DFT results

Vashishta (force field) gives 6H-SiC (at 12 GPa, started as P63mc (form 2)) a relative enthalpy ΔH vs. the P63mc polymorph (form 1) of -3.46 meV per atom.